crystal & space group & case & theory & remark & result \\
\hline
TiCr$_3$O$_6$ & R3 & - & DFT (LDA) & - & calculated bandgap 0.0 eV \\
AgAlS2 & P3m1 & - & DFT (r2SCAN) & doubtful: it includes the strain energy of another functional's geometry & ΔE relative to I-42d 74.12 meV atom⁻¹ \\
Ge4SSe3 & Pm & -3% biaxial strain in the (001) plane & GW (G0W0 from PBE) & - & calculated lowest direct band-gap energy E$_{dir}$ 0.741 eV \\
rocksalt zirconium carbide & Fm-3m & - & DFT (LDA) & - & electronic DOS in a window of about ±0.2 eV centered on the Fermi energy 0.154 states/eV per atom; average Fermi velocity 5.573 10⁵ m/s \\